Formula & Theory & Ru-O bond length within the adsorbate [Å] \\
\hline
Ru(0001) with adsorbed Ru(CH₃)(CO)₂ & rev-vdW-DF2 & 2.23 \\